Computed values

With r²SCAN+U, we obtain for nickel niobate [P4<sub>2</sub>/n, tetragonal] a bulk modulus K of 169 GPa.
Calculations on Hg<sub>4</sub>Ni<sub>4</sub>OF<sub>13</sub> [F-43m, cubic] with r2SCAN meta-GGA yield a bulk modulus K of 109 GPa.
Calculations on SmHgW<sub>2</sub>O<sub>8</sub> [P-1, triclinic] with r²SCAN+rVV10 yield a bulk modulus K of 46 GPa.
With r²SCAN+U, we obtain for Ag2CuO4 [P21/c] a bulk modulus K of 94 GPa.
Calculations on cesium metavanadate [Pbcm, orthorhombic] with r²SCAN+U yield a bulk modulus K of 25 GPa. In the lab, it shows a bulk modulus of 62.9 GPa (single crystal, isothermal, linear P-V fit, single-crystal XRD).
Calculations on MgGa<sub>6</sub>Al<sub>5</sub>Nb<sub>3</sub>O<sub>24</sub> [Cm, monoclinic] with r2SCAN meta-GGA yield a bulk modulus K of 168 GPa.
With r2SCAN meta-GGA, we obtain for Mg<sub>7</sub>Si<sub>8</sub>O<sub>22</sub>(O<sub>2</sub>) [C2/m, monoclinic] a bulk modulus K of 93 GPa.
With r2SCAN meta-GGA, we obtain for Ni<sub>2</sub>MnS<sub>3</sub> [R-3c, rhombohedral] a bulk modulus K of 98 GPa.
With r2SCAN meta-GGA, we obtain for CaB<sub>2</sub>C<sub>16</sub> [Cmmm, orthorhombic] a bulk modulus K of 123 GPa.
Calculations on Sc<sub>2</sub>TcNi [P4/mmm, tetragonal] with r2SCAN meta-GGA yield a bulk modulus K of 123 GPa.
With DFT (PBEsol), we obtain for LiAgGe [P63/mmc] a bulk modulus K of 68 GPa.
With r2SCAN meta-GGA, we obtain for K<sub>12</sub>MoO<sub>6</sub> [R-3, rhombohedral] a bulk modulus K of 5 GPa.